DFT results

Within r2SCAN, HfTi4ZrN6 (P4/mmm) is found to have a formation energy of -1.9 eV atom⁻¹. Within MS-B86bl, Tl2CuSbS4 (I-42m) is found to have a formation energy of -0.1 eV atom⁻¹.